DFT results

(0 1 0)-oriented Ta6W5Mo surface [Immm], thickness t = 20.4 Å; PET-OMAD-S (machine-learned potential); surface energy 3.1 J/m2
(1 1 0)-oriented TaW5Mo4 surface [P4/mmm], thickness t = 4.5 Å; r2SCAN; surface energy 3.2 J/m2
CsLiCdO2 [P-1], (010) surface, 11.2 Å film; BLYP+D3(BJ) (remark: doubtful: it includes the strain energy of another functional's geometry); surface energy 0.9 J/m2
(0 1 0)-oriented lithium zirconate surface [Cmmm], thickness t = 4.7 Å; rigid-ion Morse (force field); surface energy 0.7 J/m2
(0001)-oriented Pd2Sn3 surface [P63/mmc], thickness t = 6.5 Å; r2SCAN+SOC; surface energy 0.8 J/m2
(1 0 0)-oriented FePdNi4 surface [C2/m], thickness t = 7.5 Å; r2SCAN; surface energy 2.4 J/m2
(1 1 0)-oriented FeCoPt4Ni4 surface [P4mm], thickness t = 5.6 Å; r2SCAN; surface energy 2.3 J/m2
(11-20)-oriented SrCeN2 surface [R-3m], thickness t = 10.8 Å; r2SCAN; surface energy 1.3 J/m2
(1 0 0)-oriented Mg5HfAu6 surface [C2/m], thickness t = 20.9 Å; SG4 (remark: doubtful: it includes the strain energy of another functional's geometry); surface energy 1.0 J/m2
(10-10)-oriented MgYAl4 surface [P-3m1], thickness t = 4.8 Å; HSE06 (remark: doubtful: it includes the strain energy of another functional's geometry); surface energy 1.0 J/m2
(1 1 0)-oriented ordered Cd0.5Hg0.5S surface [I-42d], thickness t = 8.3 Å; HISS (remark: doubtful: it includes the strain energy of another functional's geometry); surface energy 0.3 J/m2
FeNi4Al [C2/m], (100) surface, 15.2 Å film; PBEsol; surface energy 2.6 J/m2
(1 1 0)-oriented NbMo3 surface [Fm-3m], thickness t = 6.7 Å; SevenNet-0 (machine-learned potential); surface energy 2.5 J/m2
(1 0 1)-oriented Ti3MoRu2 surface [P4/mmm], thickness t = 11.6 Å; BLYP (remark: doubtful: it includes the strain energy of another functional's geometry); surface energy 2.2 J/m2
(1 0 0)-oriented LaAuZn2In surface [I-4m2], thickness t = 4.4 Å; AM05 (remark: doubtful: it includes the strain energy of another functional's geometry); surface energy 1.1 J/m2
(0 1 0)-oriented Pt2B surface [Pnnm], thickness t = 8.4 Å; r2SCAN+SOC; surface energy 2.1 J/m2